Formula & Symmetry & Case & Theory & Remark & Result & experiment \\
\hline
La2RhCuC & No. 123 & same cell size and shape as La2RhAuC & HSE12+SOC & - & density of electronic states g(E) within roughly 0.2 eV on either side of the Fermi level 0.316 states/eV per atom & - \\
BaAuZn3 & I4mm & - & optB86b-vdW & - & density of electronic states g(E) within roughly 0.2 eV on either side of the Fermi level 0.587 states/eV per atom & - \\
NbSi & No. 221 & - & HSE06 & - & density of electronic states g(E) within roughly 0.2 eV on either side of the Fermi level 0.595 states/eV per atom; average vF 5.919 10⁵ m/s & - \\
Cu3Au-type PtCu3 & - & biaxially strained by +1.2% in the (001) plane & r²SCAN & - & density of electronic states g(E) within roughly 0.2 eV on either side of the Fermi level 0.440 states/eV per atom; strain-induced change in total energy 1.688 meV per atom; average in-plane stress (σxx + σyy)/2 (tensile > 0) 1.784 GPa & - \\
Sc2SiSe & No. 166 & - & HSE06 & - & density of electronic states g(E) within roughly 0.2 eV on either side of the Fermi level 0.144 states/eV per atom & - \\
Ti2TaGe3 & P2/m & - & optB88-vdW & - & density of electronic states g(E) within roughly 0.2 eV on either side of the Fermi level 0.731 states/eV per atom & - \\
TaRh & No. 123 & - & GGA-PBEsol & - & density of electronic states g(E) within roughly 0.2 eV on either side of the Fermi level 0.743 states/eV per atom; average vF 6.265 10⁵ m/s; arithmetic mean of the Voigt and Reuss shear moduli 95.25 GPa; polycrystalline Young's modulus (Hill) 254.9 GPa; c11 429.0 GPa; c12 149.7 GPa & - \\
Cd2YSi2 & No. 139 & - & GGA-PBEsol & - & density of electronic states g(E) within roughly 0.2 eV on either side of the Fermi level 0.278 states/eV per atom; Drude plasma energy ħω_p averaged over directions 5.509 eV; intraband plasma energy for polarisation parallel to the basal plane 5.026 eV; Drude plasma frequency for light polarized along c 6.366 eV; direction-averaged ρλ 14.45 10⁻¹⁶ Ω m²; ab-plane ρ × λ 16.65 10⁻¹⁶ Ω m² & - \\
SrCr2Sb2 & No. 164 & - & LDA & - & density of electronic states g(E) within roughly 0.2 eV on either side of the Fermi level 0.740 states/eV per atom; near-EF spin polarization -12.10 %; maximum site-projected spin moment 3.416 Bohr magnetons & - \\
Ba2LaS3 & No. 164 & - & LDA (VWN) & - & density of electronic states g(E) within roughly 0.2 eV on either side of the Fermi level 0.356 states/eV per atom & - \\
AlCu & No. 191 & uniaxially strained by +2.4% along [1-100], zero transverse strain & r2SCAN+D4 & - & density of electronic states g(E) within roughly 0.2 eV on either side of the Fermi level 0.288 states/eV per atom; stress along the uniaxial loading direction (positive for tension) 4.708 GPa & - \\
TiF & No. 166 & biaxially strained by +2% in the (0001) plane & vdW-DF2 & doubtful: the average over energy may be far from the value at the Fermi level itself, and can even change the other way & density of electronic states g(E) within roughly 0.2 eV on either side of the Fermi level 0.411 states/eV per atom; average vF 1.115 10⁵ m/s & - \\
BaEu4Li & No. 123 & - & r²SCAN & - & density of electronic states g(E) within roughly 0.2 eV on either side of the Fermi level 1.325 states/eV per atom; near-EF spin polarization 50.56 %; arithmetic mean of the Voigt and Reuss shear moduli 7.62 GPa; polycrystalline Young's modulus (Hill) 18.99 GPa; c11 23.81 GPa; c12 2.31 GPa & - \\
IrAgCu3 & No. 8 & biaxially strained by +2.4% in the (001) plane & HSE06 & - & density of electronic states g(E) within roughly 0.2 eV on either side of the Fermi level 0.402 states/eV per atom; strain-induced change in total energy 14.88 meV per atom; average in-plane stress (σxx + σyy)/2 (tensile > 0) 6.798 GPa & - \\
BaCuO2 & No. 63 & - & HSE06 & doubtful: a missing or small moment may come from starting with too little spin, or none & density of electronic states g(E) within roughly 0.2 eV on either side of the Fermi level 0.128 states/eV per atom & - \\
LiSnP & P63mc & on the lattice of LiZnP & LDA & - & density of electronic states g(E) within roughly 0.2 eV on either side of the Fermi level 0.281 states/eV per atom & - \\
Fe2Pd2Al & No. 166 & same cell size and shape as Fe2Co2Al & LDA & - & density of electronic states g(E) within roughly 0.2 eV on either side of the Fermi level 0.927 states/eV per atom; near-EF spin polarization -52.33 %; maximum site-projected spin moment 2.148 Bohr magnetons & - \\
zinc-blende TiN & - & - & LDA & - & density of electronic states g(E) within roughly 0.2 eV on either side of the Fermi level 0.430 states/eV per atom; average vF 5.098 10⁵ m/s; arithmetic mean of the Voigt and Reuss shear moduli 87.32 GPa; polycrystalline Young's modulus (Hill) 232.3 GPa; total energy with respect to the NaCl-type structure 421.5 meV per atom; Poisson's ratio (Hill) 0.330 & TiN (Fm-3m): shear modulus = 173 GPa (Brillouin scattering), Young's modulus = 440 GPa; TiN (cubic, Fm-3m): Poisson's ratio = 0.19 \\
InB3AsSb3 & No. 156 & - & r2SCAN+SOC & - & density of electronic states g(E) within roughly 0.2 eV on either side of the Fermi level 0.250 states/eV per atom & - \\
epsilon-FeSi-type NiSi & - & biaxially strained by -2% in the (001) plane & LDA (VWN) & - & density of electronic states g(E) within roughly 0.2 eV on either side of the Fermi level 0.314 states/eV per atom & - \\
NbO & No. 166 & same cell size and shape as VO & GGA-PBEsol & - & density of electronic states g(E) within roughly 0.2 eV on either side of the Fermi level 0.356 states/eV per atom; average vF 9.185 10⁵ m/s & - \\
MgYZnGe2 & No. 156 & - & GGA-PBEsol & - & density of electronic states g(E) within roughly 0.2 eV on either side of the Fermi level 0.412 states/eV per atom; arithmetic mean of the Voigt and Reuss shear moduli 30.39 GPa; polycrystalline Young's modulus (Hill) 79.40 GPa; c11 113.2 GPa; c12 46.61 GPa; c13 48.77 GPa & - \\
Pt8NiPd & No. 83 & - & LDA+SOC & - & density of electronic states g(E) within roughly 0.2 eV on either side of the Fermi level 1.690 states/eV per atom; maximum site-projected spin moment 0.411 Bohr magnetons; magnitude of the largest atomic orbital magnetic moment 0.031 Bohr magnetons & - \\
SnTe2 & Pnnm & - & r²SCAN & - & density of electronic states g(E) within roughly 0.2 eV on either side of the Fermi level 0.246 states/eV per atom; Drude plasma energy ħω_p averaged over directions 1.620 eV; direction-averaged ρλ 83.47 10⁻¹⁶ Ω m² & - \\
MgCa2Pt2 & No. 71 & - & AM05 & - & density of electronic states g(E) within roughly 0.2 eV on either side of the Fermi level 0.409 states/eV per atom & - \\
B1 ScSe & - & - & MGGAC & - & density of electronic states g(E) within roughly 0.2 eV on either side of the Fermi level 0.582 states/eV per atom; average vF 6.900 10⁵ m/s & - \\
Y2ZrP3 & I4/mmm & +1% biaxial strain in the (001) plane & r2SCAN+SOC & - & density of electronic states g(E) within roughly 0.2 eV on either side of the Fermi level 0.259 states/eV per atom; strain-induced change in total energy 3.484 meV per atom; average in-plane stress (σxx + σyy)/2 (tensile > 0) 2.578 GPa & - \\
TaNbP2 & Pmm2 & +1.5% biaxial strain in the (010) plane, other dimensions held & optPBE-vdW & - & density of electronic states g(E) within roughly 0.2 eV on either side of the Fermi level 0.123 states/eV per atom; strain-induced change in total energy 9.005 meV per atom; average in-plane stress (σxx + σyy)/2 (tensile > 0) 5.951 GPa & - \\
GeTe2 & P42/mnm & - & SCAN & - & density of electronic states g(E) within roughly 0.2 eV on either side of the Fermi level 0.833 states/eV per atom & - \\
ZrNbSb & I4/mmm & -1% biaxial strain in the (100) plane & HSE06 & - & density of electronic states g(E) within roughly 0.2 eV on either side of the Fermi level 0.428 states/eV per atom; strain-induced change in total energy 1.431 meV per atom; average in-plane stress (σxx + σyy)/2 (tensile > 0) -1.138 GPa & - \\
InGa4N4Sb & No. 160 & - & GGA-PBEsol & doubtful & density of electronic states g(E) within roughly 0.2 eV on either side of the Fermi level 0.140 states/eV per atom & - \\
Ba2MgIn3 & No. 8 & external pressure of 2 GPa & HSE06 & - & density of electronic states g(E) within roughly 0.2 eV on either side of the Fermi level 0.412 states/eV per atom & - \\